| compound | symmetry | case | method | remark | result |
|---|---|---|---|---|---|
| ZrMoSi4 | No. 67 | - | optB88-vdW | - | density of states within about 0.4 eV of the Fermi level 0.311 states/eV per atom |
| ZrTi3V2N6 | No. 25 | - | rSCAN | - | density of states within about 0.4 eV of the Fermi level 0.561 states/eV per atom |
| CdMn2Te3 | No. 156 | uniaxially strained by +2% along [0001], zero transverse strain | PBE | - | density of states within about 0.4 eV of the Fermi level 0.277 states/eV per atom; largest spin moment on one atom 4.110 μB; energy relative to the unstrained cell 2.195 meV/atom; uniaxial stress, positive in tension 1.450 GPa |
| Ti2VWSi8 | No. 21 | - | PBE | - | density of states within about 0.4 eV of the Fermi level 0.368 states/eV per atom |
| Hf2SSe2Te | No. 8 | uniaxially strained by +2.4% along [001], zero transverse strain | LDA | doubtful | density of states within about 0.4 eV of the Fermi level 0.151 states/eV per atom |
| TaTi2C2Si | No. 187 | +1.6% uniaxial deformation along [11-20] | LDA | - | density of states within about 0.4 eV of the Fermi level 0.350 states/eV per atom; energy relative to the unstrained cell 2.026 meV/atom; uniaxial stress, positive in tension 4.095 GPa |
| Mo3ReS8 | Imm2 | at 3 GPa | revTPSS | - | density of states within about 0.4 eV of the Fermi level 0.238 states/eV per atom |
| MnPtAgPb | No. 215 | - | LDA (VWN) | - | density of states within about 0.4 eV of the Fermi level 0.465 states/eV per atom; spin polarisation near the Fermi level -21.57 %; largest spin moment on one atom 3.895 μB |
| Sb2GaN3 | No. 156 | - | PBE | doubtful | density of states within about 0.4 eV of the Fermi level 0.310 states/eV per atom |
| W2MoReS8 | No. 156 | (0001) in-plane biaxial strain of -1.6% | PBE+D3(BJ) | - | density of states within about 0.4 eV of the Fermi level 0.231 states/eV per atom; energy relative to the unstrained cell 6.053 meV/atom; mean in-plane stress, positive in tension -3.677 GPa |
| V4GaSe8 | F-43m | on the lattice of V4GaS8 | SCAN | - | density of states within about 0.4 eV of the Fermi level 0.630 states/eV per atom |
| LiTiWO5 | No. 38 | -1.5% uniaxial deformation along [001] | PBEsol | doubtful | density of states within about 0.4 eV of the Fermi level 0.303 states/eV per atom |
| VSn3S8 | No. 10 | -1.5% uniaxial deformation along [100] | PBE+D3(BJ) | - | density of states within about 0.4 eV of the Fermi level 0.316 states/eV per atom; spin polarisation near the Fermi level 51.42 %; largest spin moment on one atom 0.767 μB; energy relative to the unstrained cell 1.785 meV/atom; uniaxial stress, positive in tension -1.807 GPa |
| TiSn3S4Te4 | No. 12 | - | r²SCAN | - | density of states within about 0.4 eV of the Fermi level 0.340 states/eV per atom |
| CoNi4Si10 | No. 166 | - | r2SCAN+rVV10 | - | density of states within about 0.4 eV of the Fermi level 0.193 states/eV per atom |
| filled skutterudite LaFe4Sb12 | - | (111) in-plane biaxial strain of +0.75% | PBEsol | - | density of states within about 0.4 eV of the Fermi level 0.359 states/eV per atom; spin polarisation near the Fermi level -36.70 %; largest spin moment on one atom 0.271 μB; energy relative to the unstrained cell 1.343 meV/atom; mean in-plane stress, positive in tension 1.311 GPa |
| Ti2NbCo8Cu | No. 25 | (001) in-plane biaxial strain of +1% | MS2 | - | density of states within about 0.4 eV of the Fermi level 1.262 states/eV per atom |
| YSc4AlN6 | P4mm | - | vdW-DF-C09 | doubtful: the average over energy may be far from the value at the Fermi level itself, and can even change the other way | density of states within about 0.4 eV of the Fermi level 0.035 states/eV per atom |
| Pd | Fm-3m | - | LDA | doubtful | density of states within about 0.4 eV of the Fermi level 1.583 states/eV per atom |
| In6Sb5N | No. 157 | - | rev-vdW-DF2 | - | density of states within about 0.4 eV of the Fermi level 0.107 states/eV per atom |
| VSn3S7Se | No. 156 | (0001) in-plane biaxial strain of -2% | r²SCAN | - | density of states within about 0.4 eV of the Fermi level 0.256 states/eV per atom; spin polarisation near the Fermi level 74.12 %; largest spin moment on one atom 1.325 μB |
| Sr3Ru2SnO9 | No. 123 | +2% biaxial (110) strain at constant perpendicular cell length | PBE | doubtful | density of states within about 0.4 eV of the Fermi level 0.318 states/eV per atom; energy relative to the unstrained cell 10.56 meV/atom |
| CoCu5Sn6 | R-3 | +3% biaxial strain in the (0001) plane | PBE | - | density of states within about 0.4 eV of the Fermi level 0.518 states/eV per atom; energy relative to the unstrained cell 14.20 meV/atom; mean in-plane stress, positive in tension 4.171 GPa |
| tetragonal Mo5Si3 | I4/mcm | +1% biaxial strain in the (001) plane, other dimensions held | PBE | - | density of states within about 0.4 eV of the Fermi level 0.671 states/eV per atom; energy relative to the unstrained cell 4.977 meV/atom; mean in-plane stress, positive in tension 5.646 GPa |
| TiCrN2 | No. 164 | - | PBE | - | density of states within about 0.4 eV of the Fermi level 0.529 states/eV per atom; spin polarisation near the Fermi level 30.00 %; largest spin moment on one atom 2.431 μB |
| W3MoSi8 | P2/m | +1.5% biaxial strain in the (010) plane | r²SCAN | - | density of states within about 0.4 eV of the Fermi level 0.107 states/eV per atom; energy relative to the unstrained cell 10.67 meV/atom; mean in-plane stress, positive in tension 8.234 GPa |
| Bi3TiAl2O9 | No. 123 | - | LDA | doubtful | density of states within about 0.4 eV of the Fermi level 0.177 states/eV per atom |
| Mn6FeNi7 | P4/mmm | - | PW91 | - | density of states within about 0.4 eV of the Fermi level 0.781 states/eV per atom; spin polarisation near the Fermi level -54.43 %; largest spin moment on one atom 3.686 μB |
| MgSb2 | No. 11 | - | LAK | - | density of states within about 0.4 eV of the Fermi level 0.320 states/eV per atom |
| La5Sn3 | No. 193 | - | PBE+D3(BJ) | - | density of states within about 0.4 eV of the Fermi level 1.070 states/eV per atom |
| CoCuTe4 | No. 14 | - | PBEsol | - | density of states within about 0.4 eV of the Fermi level 0.416 states/eV per atom |
| Hf5ZrN6 | P2/m | +1% uniaxial strain along [010] | r²SCAN | - | density of states within about 0.4 eV of the Fermi level 0.294 states/eV per atom; energy relative to the unstrained cell 1.277 meV/atom; uniaxial stress, positive in tension 3.615 GPa |